Calculated properties

* Ti2ZnGeS6 (I41/amd): r2SCAN+rVV10 net spin moment 0.00 μB/atom